Computed values

We ran ωB97M-V/SMD//B3LYP-D4 with no outer waters on the aqueous conversion of [Zr(C4H4O4)(OH)2(H2O)2] (distorted octahedral, singlet, ligand bound by 2 carboxyl O) to [Zr(C4H5O4)(OH)3(H2O)2] (octahedral, singlet, ligand bound by 1 carboxyl O, protonated at carboxyl O) (balanced by liquid water; ligand, in any protonation state: succinate) (remark: not checked against measurements) and found that its standard Gibbs free energy change at 25 °C is 0.6 kJ/mol.

We ran PBE0-D3(BJ)/SMD//B3LYP-D4 with no outer waters on the aqueous conversion of [Ca(C6H6O7)(H2O)5] (dodecahedral, singlet, ligand bound by 1 alcohol OH and 2 carboxyl O, protonated at carboxyl O and coordinated alcohol O) to [Ca(C6H6O7)(H2O)6] (capped trigonal prismatic, singlet, ligand bound by 1 carboxyl O, protonated at alcohol O and carboxyl O) (balanced by liquid water; ligand, in any protonation state: citrate) (remark: not checked against measurements) and found that its standard Gibbs free energy change at 25 °C is 9.3 kJ/mol.

When the aqueous conversion of [Hf(C4H5NO4)(OH)2(H2O)3] (dodecahedral, singlet, ligand bound by 1 amine N and 2 carboxyl O) to [Hf(C4H5NO4)(OH)2(H2O)2] (pentagonal bipyramidal, singlet, ligand bound by 1 amine N and 2 carboxyl O) (balanced by liquid water; ligand, in any protonation state: iminodiacetate) is calculated with LC-ωPBE-D3(BJ)/SMD//B3LYP-D4 with no outer waters (remark: not checked against measurements), the standard Gibbs free energy change at 25 °C is -27.2 kJ/mol.

When the aqueous conversion of [Ti(NH3)(OH)4(H2O)] (distorted octahedral, singlet) to [TiO(NH3)(OH)2] (tetrahedral, singlet) (balanced by liquid water) is calculated with PBE0-D3(BJ)/SMD//B3LYP-D4 with no outer waters (remark: not checked against measurements), the standard Gibbs free energy change at 25 °C is -2.9 kJ/mol.

When the aqueous conversion of [Ge(C6H4O2)(H2O)] (trigonal pyramidal, singlet, ligand bound by 2 phenolic O) to [Ge(C6H4O2)] (bent, singlet, ligand bound by 2 phenolic O) (balanced by liquid water; ligand, in any protonation state: catecholate) is calculated with LC-ωPBE-D3(BJ)/SMD//B3LYP-D4 with no outer waters (remark: not checked against measurements), the standard Gibbs free energy change at 25 °C is 9.4 kJ/mol.

When the aqueous conversion of [Ce(C4H4O6)(OH)(H2O)5] (distorted pentagonal bipyramidal, doublet, ligand bound by 1 carboxyl O, protonated at alcohol O ×2) to [Ce(C4H4O6)(OH)(H2O)4] (dodecahedral, doublet, ligand bound by 1 alcohol OH and 2 carboxyl O, protonated at alcohol O and coordinated alcohol O) (balanced by liquid water; ligand, in any protonation state: L-tartrate) is calculated with ωB97M-V/SMD//B3LYP-D4 with no outer waters (remark: not checked against measurements), the standard Gibbs free energy change at 25 °C is -3.6 kJ/mol.

When the aqueous conversion of [Ba(C4H5O6)(H2O)8]⁺ (tricapped trigonal prismatic, singlet, ligand bound by 1 carboxyl O, protonated at alcohol O ×2 and carboxyl O) to [Ba(C4H5O6)(H2O)7]⁺ (dodecahedral, singlet, ligand bound by 1 carboxyl O, protonated at alcohol O ×2 and carboxyl O) (balanced by liquid water; ligand, in any protonation state: L-tartrate) is calculated with ωB97M-V/SMD//B3LYP-D4 with no outer waters (remark: not checked against measurements), the standard Gibbs free energy change at 25 °C is 3.9 kJ/mol.

When the aqueous conversion of [Ce(C6H4O2)2(OH)(H2O)]²⁻ (roughly trigonal prismatic, doublet, ligand bound by 4 phenolic O) to [Ce(C6H4O2)2(OH)]²⁻ (square pyramidal, doublet, ligand bound by 4 phenolic O) (balanced by liquid water; ligand, in any protonation state: catecholate) is calculated with LC-ωPBE-D3(BJ)/SMD//B3LYP-D4 with no outer waters (remark: not checked against measurements), the standard Gibbs free energy change at 25 °C is -3.8 kJ/mol.

When the aqueous conversion of [Sr(C3H3O4)(H2O)6]⁺ (dodecahedral, singlet, ligand bound by 2 carboxyl O, protonated at carboxyl O) to [Sr(C3H3O4)(H2O)5]⁺ (pentagonal bipyramidal, singlet, ligand bound by 2 carboxyl O, protonated at carboxyl O) (balanced by liquid water; ligand, in any protonation state: malonate) is calculated with r2SCAN-D4/SMD//B3LYP-D4 with no outer waters (remark: not checked against measurements), the standard Gibbs free energy change at 25 °C is 8.8 kJ/mol.

When the aqueous conversion of [TaO(C6H5O7)(OH)2]²⁻ (distorted octahedral, singlet, ligand bound by 1 alcohol O and 2 carboxyl O, protonated at carboxyl O) to [Ta(C6H5O7)(OH)4]²⁻ (octahedral, singlet, ligand bound by 1 alcohol O and 1 carboxyl O, protonated at carboxyl O) (balanced by liquid water; ligand, in any protonation state: citrate) is calculated with r2SCAN-D4/SMD//B3LYP-D4 with no outer waters (remark: not checked against measurements), the standard Gibbs free energy change at 25 °C is 24.0 kJ/mol.

We ran ωB97M-V/SMD//B3LYP-D4 with no outer waters on the aqueous conversion of [Sn(C2H3O2)(OH)(H2O)] (distorted trigonal pyramidal, singlet, ligand bound by 1 carboxyl O) to [Sn(C2H3O2)(OH)] (trigonal pyramidal, singlet, ligand bound by 2 carboxyl O) (balanced by liquid water; ligand, in any protonation state: acetate) (remark: not checked against measurements) and found that its standard Gibbs free energy change at 25 °C is 1.1 kJ/mol.

When the aqueous conversion of [Te(HO2)(OH)3] (seesaw, singlet, ligand bound by 1 O, protonated at O) to [TeO(HO2)(OH)] (trigonal pyramidal, singlet, ligand bound by 1 O, protonated at O) (balanced by liquid water; ligand, in any protonation state: peroxide) is calculated with LC-ωPBE-D3(BJ)/SMD//B3LYP-D4 with no outer waters (remark: not checked against measurements), the standard Gibbs free energy change at 25 °C is 4.8 kJ/mol.

We ran PBE0-D3(BJ)/SMD//B3LYP-D4 with no outer waters on the aqueous conversion of [Y(C3H2O4)(OH)(H2O)4] (pentagonal bipyramidal, singlet, ligand bound by 2 carboxyl O) to [Y(C3H2O4)(OH)(H2O)6] (dodecahedral, singlet, ligand bound by 1 carboxyl O) (balanced by liquid water; ligand, in any protonation state: malonate) (remark: not checked against measurements) and found that its standard Gibbs free energy change at 25 °C is 27.0 kJ/mol.

When the aqueous conversion of [VO(HPO4)(H2O)4] (distorted octahedral, doublet, ligand bound by 1 phosphoryl O, protonated at phosphoryl O) to [VO(HPO4)(H2O)3] (octahedral, doublet, ligand bound by 2 phosphoryl O, protonated at phosphoryl O) (balanced by liquid water; ligand, in any protonation state: phosphate) is calculated with ωB97M-V/SMD//B3LYP-D4 with no outer waters (remark: not checked against measurements), the standard Gibbs free energy change at 25 °C is -2.8 kJ/mol.

We ran r2SCAN-D4/SMD//B3LYP-D4 with no outer waters on the aqueous conversion of [Ce(CO3)(H2O)7]⁺ (capped square antiprismatic, doublet, ligand bound by 2 O) to [Ce(CO3)(H2O)6]⁺ (dodecahedral, doublet, ligand bound by 2 O) (balanced by liquid water; ligand, in any protonation state: carbonate) (remark: not checked against measurements; Ce's f orbital was held fixed, which can move it by several kJ/mol) and found that its standard Gibbs free energy change at 25 °C is 1.9 kJ/mol.

We ran r2SCAN-D4/SMD//B3LYP-D4 with no outer waters on the aqueous conversion of [Cd(C2O4)2(H2O)2]²⁻ (distorted octahedral, singlet, ligand bound by 4 carboxyl O) to [Cd(C2O4)2(H2O)]²⁻ (trigonal bipyramidal, singlet, ligand bound by 4 carboxyl O) (balanced by liquid water; ligand, in any protonation state: oxalate) (remark: not checked against measurements) and found that its standard Gibbs free energy change at 25 °C is 1.3 kJ/mol.

When the aqueous conversion of [NbO(H2PO4)2(OH)(H2O)2] (octahedral, singlet, ligand bound by 2 phosphoryl O, protonated at phosphoryl O ×4) to [NbO(H2PO4)(H3PO4)(OH)2(H2O)] (octahedral, singlet, ligand bound by 2 phosphoryl O, protonated at phosphoryl O ×5) (balanced by liquid water; ligand, in any protonation state: phosphate) is calculated with ωB97M-V/SMD//B3LYP-D4 with 12 explicit outer waters and a learned potential's vibrations (remark: not checked against measurements; unsure by about 10 kJ/mol), the standard Gibbs free energy change at 25 °C is 29.0 kJ/mol.

We ran LC-ωPBE-D3(BJ)/SMD//B3LYP-D4 with no outer waters on the aqueous conversion of [Fe(C2H3O2)(OH)(H2O)4] (octahedral, quintet, ligand bound by 1 carboxyl O) to [Fe(C2H3O2)(OH)(H2O)2] (trigonal bipyramidal, quintet, ligand bound by 2 carboxyl O) (balanced by liquid water; ligand, in any protonation state: acetate) (remark: not checked against measurements) and found that its standard Gibbs free energy change at 25 °C is -16.1 kJ/mol.

We ran PBE0-D3(BJ)/SMD//B3LYP-D4 with no outer waters on the aqueous conversion of [Bi(C2H8N2)2(H2O)4]³⁺ (distorted dodecahedral, singlet, ligand bound by 4 amine N) to [Bi(C2H8N2)2(H2O)3]³⁺ (pentagonal bipyramidal, singlet, ligand bound by 4 amine N) (balanced by liquid water; ligand, in any protonation state: ethylenediamine) (remark: not checked against measurements) and found that its standard Gibbs free energy change at 25 °C is -10.0 kJ/mol.

When the aqueous conversion of [Fe(C5H7O2)2(H2O)2]⁺ (octahedral, sextet, ligand bound by 4 carbonyl O) to [Fe(C5H7O2)2(H2O)]⁺ (trigonal bipyramidal, sextet, ligand bound by 4 carbonyl O) (balanced by liquid water; ligand, in any protonation state: acetylacetonate) is calculated with ωB97M-V/SMD//B3LYP-D4 with no outer waters (remark: not checked against measurements), the standard Gibbs free energy change at 25 °C is 25.2 kJ/mol.

When the aqueous conversion of [Ba(NO3)(H2O)8]⁺ (capped square antiprismatic, singlet, ligand bound by 1 O) to [Ba(NO3)(H2O)7]⁺ (tricapped trigonal prismatic, singlet, ligand bound by 2 O) (balanced by liquid water; ligand, in any protonation state: nitrate) is calculated with ωB97M-V/SMD//B3LYP-D4 with 12 explicit outer waters and a learned potential's vibrations (remark: not checked against measurements; unsure by about 10 kJ/mol), the standard Gibbs free energy change at 25 °C is 1.0 kJ/mol.

When the aqueous conversion of [Ge(C2H4O2)(OH)(H2O)]⁺ (distorted trigonal pyramidal, singlet, ligand bound by 1 carboxyl O, protonated at carboxyl O) to [Ge(C2H4O2)(OH)(H2O)2]⁺ (seesaw, singlet, ligand bound by 1 carboxyl O, protonated at carboxyl O) (balanced by liquid water; ligand, in any protonation state: acetate) is calculated with r2SCAN-D4/SMD//B3LYP-D4 with no outer waters (remark: not checked against measurements), the standard Gibbs free energy change at 25 °C is 12.0 kJ/mol.

When the aqueous conversion of [Mg(C6H5O7)(OH)(H2O)2]²⁻ (octahedral, singlet, ligand bound by 1 alcohol OH and 2 carboxyl O, protonated at coordinated alcohol O) to [Mg(C6H5O7)(OH)(H2O)]²⁻ (trigonal bipyramidal, singlet, ligand bound by 1 alcohol OH and 2 carboxyl O, protonated at coordinated alcohol O) (balanced by liquid water; ligand, in any protonation state: citrate) is calculated with PBE0-D3(BJ)/SMD//B3LYP-D4 with no outer waters (remark: not checked against measurements), the standard Gibbs free energy change at 25 °C is 3.0 kJ/mol.

We ran ωB97M-V/SMD//B3LYP-D4 with no outer waters on the aqueous conversion of [Ce(CHO2)(H2O)7]²⁺ (dodecahedral, doublet, ligand bound by 1 carboxyl O) to [Ce(CHO2)(H2O)7]²⁺ (capped square antiprismatic, doublet, ligand bound by 2 carboxyl O) (ligand, in any protonation state: formate) (remark: not checked against measurements) and found that its standard Gibbs free energy change at 25 °C is 0.2 kJ/mol.

When the aqueous conversion of [Ti(C4H5O6)(OH)2(H2O)2]⁺ (distorted octahedral, singlet, ligand bound by 1 alcohol O and 1 alcohol OH, protonated at carboxyl O ×2 and coordinated alcohol O) to [Ti(C4H5O6)(OH)2(H2O)3]⁺ (octahedral, singlet, ligand bound by 1 carboxyl O, protonated at alcohol O ×2 and carboxyl O) (balanced by liquid water; ligand, in any protonation state: L-tartrate) is calculated with PBE0-D3(BJ)/SMD//B3LYP-D4 with no outer waters (remark: not checked against measurements), the standard Gibbs free energy change at 25 °C is 12.1 kJ/mol.

We ran r2SCAN-D4/SMD//B3LYP-D4 with no outer waters on the aqueous conversion of [RuO2(C2H3O2)(OH)(H2O)] (trigonal bipyramidal, triplet, ligand bound by 1 carboxyl O) to [RuO2(C2H3O2)(OH)(H2O)] (trigonal bipyramidal, singlet, ligand bound by 1 carboxyl O) (ligand, in any protonation state: acetate) (remark: not checked against measurements) and found that its standard Gibbs free energy change at 25 °C is -2.3 kJ/mol.

We ran LC-ωPBE-D3(BJ)/SMD//B3LYP-D4 with no outer waters on the aqueous conversion of [Mn(C2H3O2)2(H2O)3] (distorted octahedral, sextet, ligand bound by 3 carboxyl O) to [Mn(C2H3O2)2(H2O)2] (octahedral, sextet, ligand bound by 4 carboxyl O) (balanced by liquid water; ligand, in any protonation state: acetate) (remark: not checked against measurements) and found that its standard Gibbs free energy change at 25 °C is -1.9 kJ/mol.

When the aqueous conversion of [Fe(CH2N5)(OH)(H2O)4] (octahedral, quintet, ligand bound by 1 ring N) to [Fe(CH2N5)(OH)(H2O)3] (trigonal bipyramidal, quintet, ligand bound by 1 ring N) (balanced by liquid water; ligand, in any protonation state: 5-aminotetrazolate) is calculated with PBE0-D3(BJ)/SMD//B3LYP-D4 with no outer waters (remark: not checked against measurements), the standard Gibbs free energy change at 25 °C is -13.3 kJ/mol.

When the aqueous conversion of [Cd(C3H2O4)(OH)(H2O)3]⁻ (distorted trigonal bipyramidal, singlet, ligand bound by 1 carboxyl O) to [Cd(C3H2O4)(OH)(H2O)]⁻ (tetrahedral, singlet, ligand bound by 2 carboxyl O) (balanced by liquid water; ligand, in any protonation state: malonate) is calculated with PBE0-D3(BJ)/SMD//B3LYP-D4 with no outer waters (remark: not checked against measurements), the standard Gibbs free energy change at 25 °C is -17.5 kJ/mol.

We ran PBE0-D3(BJ)/SMD//B3LYP-D4 with no outer waters on the aqueous conversion of [ReO3(C4H5O6)(H2O)] (distorted octahedral, singlet, ligand bound by 1 alcohol O and 1 carboxyl O, protonated at alcohol O and carboxyl O ×2) to [ReO2(C4H4O6)(OH)(H2O)] (octahedral, singlet, ligand bound by 1 alcohol O and 1 carboxyl O, protonated at alcohol O and carboxyl O) (balanced by liquid water; ligand, in any protonation state: L-tartrate) (remark: not checked against measurements) and found that its standard Gibbs free energy change at 25 °C is 9.6 kJ/mol.

We ran PBE0-D3(BJ)/SMD//B3LYP-D4 with no outer waters on the aqueous conversion of [Cu(C6H12NO4)(H2O)2]⁺ (distorted octahedral, doublet, ligand bound by 2 alcohol OH, 1 amine N and 1 carboxyl O, protonated at coordinated alcohol O ×2) to [Cu(C6H12NO4)(H2O)3]⁺ (octahedral, doublet, ligand bound by 1 alcohol OH, 1 amine N and 1 carboxyl O, protonated at alcohol O and coordinated alcohol O) (balanced by liquid water; ligand, in any protonation state: bicinate) (remark: not checked against measurements) and found that its standard Gibbs free energy change at 25 °C is 17.2 kJ/mol.

We ran PBE0-D3(BJ)/SMD//B3LYP-D4 with no outer waters on the aqueous conversion of [Sc(C6H5O2)(H2O)6]²⁺ (pentagonal bipyramidal, singlet, ligand bound by 1 phenolic O, protonated at phenolic O) to [Sc(C6H5O2)(H2O)5]²⁺ (octahedral, singlet, ligand bound by 1 phenolic O, protonated at phenolic O) (balanced by liquid water; ligand, in any protonation state: catecholate) (remark: not checked against measurements) and found that its standard Gibbs free energy change at 25 °C is -12.8 kJ/mol.